Computed values

When a dilute O solute in Sr2YS3 (I4/mmm) is calculated with r2SCAN+rVV10, the heat of solution of oxygen on the sulfur sublattice is -5.19 eV, the E_sol(O_S) at the solubility limit is 1.37 eV and the volume change per O atom substituting for S is -15.0 Å^3.